First-principles data

At the DFT-r2SCAN level, PtCoO2 (R-3m, No. 166) (delafossite structure, in shear on (0001) along [0-110], other stresses relaxed) (remark: run without spin, though a magnetic state lies lower at the highest stress) shows a shortest Pt-O distance (among the unstrained crystal's neighbours, at the highest stress) of 2.16 Å, a longest Pt-O distance (among the unstrained crystal's neighbours, at the highest stress) of 2.16 Å, a shortest Co-O distance (among the unstrained crystal's neighbours, at the highest stress) of 1.82 Å and a longest Co-O distance (among the unstrained crystal's neighbours, at the highest stress) of 1.95 Å.